First-principles data

- cubic CdO2 (Pa-3): GGA-PBEsol average volume per atom 12.4 Å3/atom